Calculations on Ba2HfOS3 (Immm) with r²SCAN + spin-orbit coupling yield a valence spin splitting of 0.00 meV, a valence spin splitting coefficient α of 0.00 eV Å, a conduction spin splitting of 0.00 meV and a conduction spin splitting coefficient α of 0.00 eV Å.